## hydrogenated amorphous silicon carbonitride (SiCN:H) with 21% H (modelled as Si46N32C26H28), reaction Si-H + HBr → Si-Br + H2 of one molecule with one Si-H bond, at one 1.49 Å bond picked for a low transition state, with the attacked Si bonded to H at 1.49, N at 1.81, C at 1.94 and C at 2.13 Å, and the leaving H to 1 Si
transition-state theory on r2SCAN+rVV10 results
remark: not checked against measurements; the glass is a bond-switching model; the highest of 2 saddles; no tunnelling or back reaction
log10(A/s⁻¹) at 25 °C (ZPE term included in A): 13.0
log10(A/s⁻¹) at 400 °C (ZPE term included in A): 13.1
log10(A/s⁻¹) at 900 °C (ZPE term included in A): 13.2

## ferroelectric Pca2_1 Hf₀.₅Zr₀.₅O₂(001) film sandwiched between W(110) electrodes under short-circuit conditions, 8 cation planes thick, ordered alloy, bcc W strained to fit the film, abrupt single-domain model, polarization counted from cubic fluorite, with Ti in place of all the outermost cations at its top interface, polarized toward the top interface
LDA on r2SCAN+rVV10 geometries results
remark: not checked against measurements
E_⊥ in the film (normal to the film plane, negative if opposing P): 3.1 MV/cm

## single Nb atom on free-standing monolayer 1H-MoSe₂ with one Se of the top layer substituted by O
rev-vdW-DF2 on r2SCAN+rVV10 geometries results
remark: the same calculation in r2SCAN+rVV10 missed its lab check; at its deepest site the atom has taken the place of one Mo, which it pushed off; a lower state that displaces an atom of the sheet isn't counted
E_b at the lowest-energy site, relative to the free atom (positive = bound): 4.22 eV
most favourable site energy, adatom on the perfect sheet taken as zero: -1.75 eV

## reaction of H₂F₃⁻ with the SiGe oxide model cluster Si(OH)₃-OGe(OH)₃ in water that breaks the Si–O bond, 3 extra explicit H2O, [etchant] = 1 M, associative pathway
r2SCAN-D4/SMD//B3LYP-D4 results
remark: this method missed its lab check
Δ‡G at 25 °C (greatest increase from the reactants or any preceding local minimum): 41.6 kJ mol⁻¹
log10 of the pseudo-first-order Eyring rate constant per bond in s⁻¹ at 25 °C and 1 mol/L etchant: 5.5

## AlN(101̄0) passivated with a single OH on every outermost Al and a single H on every outermost N, etch step *Al + *NH + HCl(g) + H2O(g) → *Al-Cl + *NH-H + H2O(g) (HCl splitting its H-Cl bond over Al and NH, with H2O as the proton's relay), cell area 0.93 nm²
r2SCAN+rVV10 results
remark: not checked against measurements; a better way to the gas may need less; a higher saddle may lie on the way; a lower path may exist; the saddle covers only a later part of the step; the surface is metastable, as it has a lower form
max(E_later − E_earlier) over all pairs of states on the reaction pathway, desorption included: 2.68 eV

## monoclinic cobalt monogermanide
DFT (r2SCAN) results
remark: not checked against measurements
product of resistivity and mean free path along the a axis, (ρλ)_xx, constant-λ model: 32.9 ×10⁻¹⁶ Ω m²
ρλ product (constant mean free path), yy, along b: 6.05 ×10⁻¹⁶ Ω m²
ρ·λ along zz, constant mean free path: 18.5 ×10⁻¹⁶ Ω m²
ρ·λ figure of merit, xz component (constant mean free path): 0.560 ×10⁻¹⁶ Ω m²
direction-averaged ρ₀λ product (constant mean free path approximation): 12.0 ×10⁻¹⁶ Ω m²

## theta-aluminium oxide, interstitial silicon (Siᵢ) diffusion, path: the lowest for long-range travel along one line, charge 0
hybrid DFT (HSE06) results
remark: not checked against measurements
lowest principal component of the activation elastic dipole tensor, transition state minus the orientation average of the ground state (positive if the crystal expands): -5.4 eV
intermediate principal component of the activation elastic dipole, saddle point minus orientation-averaged ground state (positive if it expands the crystal): -1.5 eV
largest eigenvalue of ΔP_ij = P_ij(saddle) − ⟨P_ij(ground state)⟩ averaged over orientations (positive for lattice expansion): 3.4 eV

## gas-phase protolysis Ru(CH2CHCH2)2(cod) + N2H4 → Ru(CH2CHCH2)(NH2NH)(cod) + CH3CHCH2, cod: 1,5-cyclooctadiene
r2SCAN-D4//ωB97X-D3(BJ) results
remark: the same calculation in ωB97M-V missed its lab check on transition metals' reaction enthalpies
reaction enthalpy ΔH_r (298 K): 1.8 kJ mol⁻¹

## zincblende SiGe in F4̄3m, no. 216, selenium incorporated on the silicon sublattice, an ordered alloy, charge +1, spin 1/2, about Td symmetry, nucleus: Ge with 4 Si at 2.40 Å, 3.93 Å from the atom with the most spin, mean of 12 alike
r2SCAN on HSE06 geometries results
remark: the isotropic part lacks core polarization
isotropic component of the germanium-73 hyperfine tensor: -2.10 MHz
⁷³Ge axial hyperfine parameter b (defined by A∥ = a + 2b): -0.12 MHz

## amorphous In-Ga oxide (In:Ga = 2:1), Ga atom (bonded to 4 O; 3.78 Å from the defect) at an O vacancy with one H 2.6 Å away (charge -1; as H on metal; the missing O was bonded to 3 In and 1 Ga; the metals nearest to the vacant site are In at 1.7 Å, Ga at 2.2 Å, In at 2.2 Å, Ga at 2.5 Å and Ga at 3.5 Å)
DFT (r2SCAN) results
remark: not checked against measurements; a learned potential made the glass; metals trap two of the electrons, and in HSE06 such forms are almost never as stable as charge +1; without the cell's charged background, about 0.2 eV higher per unit of positive charge; with the core hole its sign may differ
Ga 1s binding energy shift in the initial-state approximation, relative to the Ga mean in the pristine film: 0.00 eV
defect-induced initial-state shift in the Ga 1s binding energy of the same atom: -0.31 eV

## PtAl in P213, free-standing 0.73 nm thick (100) film, 6 atomic layers, both faces Al/Pt-terminated and cut 0.92 Å above the next Al/Pt layer, with 4.2 Cl atoms/nm² adsorbed in an ordered layer on the top face, 300 K, current along the more conductive in-plane <100> axis
PBEsol on rescaled r2SCAN geometries results
remark: not checked against measurements
width-normalized ballistic conductance at ΔE_F = -0.2 eV: 3.55 G₀/nm
width-normalized ballistic conductance at ΔE_F = -0.1 eV: 3.46 G₀/nm
width-normalized ballistic conductance at ΔE_F = +0.1 eV: 3.94 G₀/nm
width-normalized ballistic conductance at ΔE_F = +0.2 eV: 4.34 G₀/nm

## HfZrO₄ (hafnium zirconate) in Pc, no. 7, yttrium–lanthanum defect pair (Y_Hf–La_Zr), polar orthorhombic phase, Hf and Zr in alternate (001) planes, charge -1, spin 1/2, about C1 symmetry, nucleus: O with 1 Hf at 2.06 Å, 1 O at 2.08 Å, 1 Zr at 2.13 Å and 1 La at 2.33 Å, with the most spin
DD-PBE0 on HSE06 geometries results
remark: this charge is never the stable one
isotropic hyperfine parameter a for ¹⁷O: -51.9 MHz
¹⁷O dipolar hyperfine coupling T (A∥ = a_iso + 2T): -85.3 MHz
¹⁷O quadrupole coupling constant: -8.99 MHz
Voronoi atomic spin population ρ: 0.519 electrons

## monoclinic hafnium dioxide, niobium–indium defect pair (Nb_Hf–In_Hf), charge +1, spin 1/2, about C1 symmetry, nucleus: O with 3 Hf at 2.04 to 2.15 Å, 2.73 Å from the atom with the most spin
PBEsol on HSE06 geometries results
isotropic hyperfine parameter a for ¹⁷O: -5.50 MHz
¹⁷O dipolar hyperfine coupling T (A∥ = a_iso + 2T): -13.7 MHz
¹⁷O quadrupole coupling constant: -1.47 MHz
Voronoi atomic spin population ρ: 0.087 electrons

## In-Ga-Zn oxide (amorphous, 1:1:2 metal atomic ratio), O atom (bonded to 2 In, 1 Ga and 1 Zn; 2.91 Å from the defect) at an O vacancy (charge 0; the missing O was bonded to 1 Ga and 3 Zn; nearest metals Ga at 1.4 Å, Zn at 1.7 Å, Zn at 1.7 Å, Zn at 2.3 Å and Zn at 3.3 Å)
HSE06 on r2SCAN geometries results
remark: such values missed their lab check; a learned potential made the glass
¹⁷O NMR quadrupolar coupling parameter C_Q: 2.51 MHz

## aqueous [MoO(C₆H₄O₂)(C₆H₅O₂)₂] complex, distorted octahedral, singlet, ligand bound by 4 phenolic O and 1 phenolic OH, protonated at coordinated phenolic O and phenolic O; ligand, in any protonation state: catecholate
ωB97M-V/SMD//B3LYP-D4 with no outer waters results
IAO net charge q(Mo): 1.89 e
Σq_IAO over the C₆H₄O₂ ligand: -0.85 e
average IAO charge per C₆H₅O₂ ligand: -0.26 e
net charge on the oxo O atom from IAO population analysis: -0.52 e
q_IAO(most positive H): 0.435 e

## bare Ta(110), Cl atom (bonded to Mo) of intact adsorbed MoCl5, coverage 0.81 per nm²
r2SCAN ΔSCF on r2SCAN+rVV10 geometries results
remark: not checked against measurements; at best metastable, as a reacted form is lower; a charge-transfer final state, so the main line may lie higher
ΔBE(Cl 2p3/2) vs. Cl bonded to H in HCl(g) (adsorbate-free surface work function Φ added): -5.16 eV
electronic relaxation part of the work-function-corrected chlorine 2p3/2 XPS shift vs. Cl attached to H in HCl vapour (Φ of the adsorbate-free surface added): -3.77 eV